- Hf-Zr-Pt-Cu compound Hf2Zr2PtCu [Pm]: r²SCAN density of states N(E) averaged over approximately E_F ± 0.4 eV 0.659 states/eV per atom, ΔH_mix relative to Hf4PtCu (Cmmm) and Zr4PtCu (Cmmm) 4.204 meV atom⁻¹
- HfPdSi (hafnium palladium silicide) [P31m], neutral silicon vacancy (V_Si) (next to 3 Hf and 6 Pd), supercell size: 27 atoms: r²SCAN (remark: doubtful: the average over energy may be far from the value at the Fermi level itself, and can even change the other way) density of states N(E) averaged over approximately E_F ± 0.4 eV 0.367 states/eV per atom
- Li3Ti4O8 (lithium titanium oxide) [C2/m], hafnium substituting for titanium (Hf_Ti) (site 1 of 3), 12.5% Hf-doped: DFT-LDA density of states N(E) averaged over approximately E_F ± 0.4 eV 0.243 states/eV per atom
- HfZr2NbN4 [P4/mmm]: GGA-PBEsol density of states N(E) averaged over approximately E_F ± 0.4 eV 0.328 states/eV per atom
- TaNbCN [P3m1], B substituting for C, 1 in 9: r²SCAN density of states N(E) averaged over approximately E_F ± 0.4 eV 0.525 states/eV per atom
- Ta5CN4 [P-6m2]: r²SCAN density of states N(E) averaged over approximately E_F ± 0.4 eV 0.303 states/eV per atom
- Sr2Au3Sn4Ge (strontium gold tin germanide) [C222], silver substituting for gold (Ag_Au) (5-fold site), substitution level 1/9: GGA-PBEsol density of states N(E) averaged over approximately E_F ± 0.4 eV 0.343 states/eV per atom
- Ta3CN2 [P-6m2], Si substituting for C, 12.5% Si: HSE density of states N(E) averaged over approximately E_F ± 0.4 eV 0.323 states/eV per atom
- La-In-Ga compound La3In3Ga [P-1], neutral nitrogen interstitial (N_i), supercell size: 28 atoms: GGA-PBEsol density of states N(E) averaged over approximately E_F ± 0.4 eV 0.821 states/eV per atom
- HfTa2NbC4 (hafnium tantalum niobium carbide) [Pmm2], neutral niobium vacancy (V_Nb), supercell size: 32 atoms: SOGGA (remark: doubtful) density of states N(E) averaged over approximately E_F ± 0.4 eV 0.272 states/eV per atom
- La2VPt3Si4 (lanthanum vanadium platinum silicide) [P-4m2], neutral silicon-on-platinum antisite defect (Si_Pt) (5-fold site), supercell size: 30 atoms: HSEsol density of states N(E) averaged over approximately E_F ± 0.4 eV 0.313 states/eV per atom, spin polarization near the Fermi level 5.36 %, net spin magnetization integrated over the cell 7.469 Bohr magnetons, highest spin moment of any atom 2.301 Bohr magnetons
- TiNb3B4 (titanium niobium boride) [Pmm2]: r²SCAN density of states N(E) averaged over approximately E_F ± 0.4 eV 0.272 states/eV per atom
- Mg-La compound Mg3La4 [Cmmm], neutral lanthanum vacancy (V_La) (14-fold site), supercell size: 28 atoms: r2SCAN+SOC density of states N(E) averaged over approximately E_F ± 0.4 eV 1.238 states/eV per atom
- Ca2Au3InGa4 [P-4m2], Cd substituting for Ga (site 1 of 3), 25% Cd: DFT-LDA density of states N(E) averaged over approximately E_F ± 0.4 eV 0.415 states/eV per atom
- Ir-Pt-Al compound IrPt2Al3 [I4/mmm], neutral iridium-on-platinum antisite defect (Ir_Pt) (next to 8 Al and 4 Ir), supercell size: 24 atoms: OFR2 density of states N(E) averaged over approximately E_F ± 0.4 eV 0.221 states/eV per atom
- Ba8RhAu4 [R-3m], In substituting for Au (site 1 of 2), 1 in 8: HSE density of states N(E) averaged over approximately E_F ± 0.4 eV 0.698 states/eV per atom
- Y-Au-Ag compound Y4AuAg3 [P4/mmm], neutral yttrium-on-gold antisite defect (Y_Au), supercell size: 32 atoms: mBEEF density of states N(E) averaged over approximately E_F ± 0.4 eV 0.801 states/eV per atom
- Sr2CaPt6PdB2 [P-1], neutral Pt vacancy, 36-atom cell: GGA-PBEsol density of states N(E) averaged over approximately E_F ± 0.4 eV 0.259 states/eV per atom
- CN5NbZr5 [P4/mmm], neutral nitrogen vacancy (V_N) (next to 1 Nb and 5 Zr), supercell size: 48 atoms: r2SCAN+D3(BJ) density of states N(E) averaged over approximately E_F ± 0.4 eV 0.297 states/eV per atom
- Zr-Au-In compound ZrAuIn [P6_3/mmc]: r²SCAN density of states N(E) averaged over approximately E_F ± 0.4 eV 0.388 states/eV per atom
- BaPt3Cu2 [P6/mmm]: GGA-PBEsol density of states N(E) averaged over approximately E_F ± 0.4 eV 0.518 states/eV per atom
- ordered CaAg2Sn0.5Ge1.5 [Amm2]: MS-PBEl density of states N(E) averaged over approximately E_F ± 0.4 eV 0.330 states/eV per atom
- PdNi2Si4 [R-3m]: HSE12 (remark: doubtful) density of states N(E) averaged over approximately E_F ± 0.4 eV 0.190 states/eV per atom
- Zr2MoRh [P4/mmm], neutral Mo vacancy, 32-atom cell: HISS density of states N(E) averaged over approximately E_F ± 0.4 eV 0.665 states/eV per atom